DFT results

formula; symmetry; method; remark; result
AgZn3Ga12; C2/m, No. 12; r²SCAN; -; "mean Bader charge on silver atoms -0.26 e; mean Bader charge on zinc atoms 0.04 e; mean Bader charge on gallium atoms 0.01 e"
K2PmInCl6; R3, No. 146; HSE; 4f levels left out; calculated smallest valence-to-conduction band separation at the same k-point 4.48 eV